{"formula": "Sr₂MnO₃ (strontium manganese oxide)", "sg": "Immm, orthorhombic", "xc": "PBEsol", "minimum optical phonon frequency ω_min at the Γ point (imaginary modes negative) [cm^-1]": 126.5}
{"formula": "Cd1 Hg5 S4 Te2", "sg": "P3m1, trigonal", "case": "[112̄0] axis strained uniaxially by +3%", "xc": "SOGGA", "elastic strain energy [meV/atom]": 3.142, "uniaxial tensile stress (negative in compression) [GPa]": 1.213}
{"formula": "Cd2SnS2Te", "sg": "P3m1", "xc": "HSE06", "ΔHf [eV per atom]": -0.45}
{"formula": "Na₂Pd₃O₄ (sodium palladium oxide)", "sg": "Immm, orthorhombic", "case": "[001] axis strained uniaxially by -2%", "xc": "HSE06", "remark": "without LO-TO splitting", "maximum zone-center phonon frequency (no LO-TO splitting) [cm^-1]": 615}
{"formula": "Ca3As2", "sg": "P-3m1", "xc": "r2SCAN", "remark": "doubtful: it relaxed to a cell whose proportions differ from the given one's by over 8%", "atomic volume [Å³/atom]": 28.5}
{"formula": "intermetallic ZrCuAl₂", "sg": "P4/mmm, tetragonal", "xc": "HISS", "near-Fermi-level density of states (DOS, window half-width ≈ 0.2 eV) [states/eV per atom]": 0.276, "average electron speed at the Fermi level [10⁵ m/s]": 7.437}
{"formula": "ordered Sn₀.₁Si₀.₃Ge₀.₆", "sg": "Cm, monoclinic", "case": "+2.25% [010]/[100] shear strain", "xc": "PBEsol", "minimum optical phonon frequency ω_min at the Γ point (imaginary modes negative) [cm^-1]": 62.16}
{"formula": "TiAlC2", "sg": "P4/mmm", "case": "on the lattice of HfAlC2", "xc": "PET-OMAD-S (machine-learned potential)", "minimum optical phonon frequency ω_min at the Γ point (imaginary modes negative) [cm^-1]": -32.78}
{"formula": "Ti₃AlN (titanium aluminum nitride)", "sg": "Pm3̄m, cubic", "xc": "r2SCAN", "near-Fermi-level density of states (DOS, window half-width ≈ 0.4 eV) [states/eV per atom]": 0.958, "maximum zone-centre phonon frequency ω_max of the modelled cell [cm^-1]": 638.6}
{"formula": "Hf2TiSiC4", "sg": "P3m1", "case": "at 4 GPa", "xc": "r2SCAN", "calculated bandgap energy [eV]": 1.07}
{"formula": "Y3PtAl3Sn2", "sg": "P-62m", "xc": "PBEsol", "atomic volume [Å³/atom]": 21.4}
{"formula": "La₂LuAlS₆ (lanthanum lutetium aluminum sulfide)", "sg": "R3, rhombohedral", "xc": "MACE-MPA-0 (machine-learned potential)", "atomic volume [Å³/atom]": 23.4}
{"formula": "Ta2Ru3IrAl2", "sg": "P4mm", "xc": "vdW-DF-cx", "near-Fermi-level density of states (DOS, window half-width ≈ 0.2 eV) [states/eV per atom]": 0.511}
{"formula": "In₃VSe₄ (indium vanadium selenide)", "sg": "I4̄3m, cubic", "xc": "r2SCAN+SOC", "ΔHf [eV per atom]": -0.54}
{"formula": "WCo₃Si₄ (tungsten cobalt silicide)", "sg": "R3, rhombohedral", "xc": "LDA", "atomic volume [Å³/atom]": 11.6}
{"formula": "Hf1 S2 Se2 Sn1", "sg": "C2, monoclinic", "case": "constrained to the SnPtS₂Se₂ lattice", "xc": "PBEsol", "near-Fermi-level density of states (DOS, window half-width ≈ 0.2 eV) [states/eV per atom]": 0.607}